Calculated properties

formula  system  functional  remark  total binding energy with respect to 2 isolated H atoms (positive = stable), Fermi level at the a-InGaZnO4 valence band edge [eV]  E_bind(2 H) referenced to free atoms, positive for binding, at EF = midgap of a-InGaZnO4 [eV]  binding energy of 2 H relative to free atoms (positive = bound), with the Fermi level at the conduction band minimum of amorphous InGaZnO4 [eV]
V_O with 2 added H near the a-SiO2/a-InGaZnO4 interface  0.7 Å into the amorphous InGaZnO4 from interface 2  hybrid DFT (HSE06)  one site in one model; a lower structure may be missing; the passivant doesn't stay bonded at the defect; includes a wider rearrangement of the stack; an unsure charge correction; its depth differs with its charge; not checked against measurements  10.75  8.12  5.50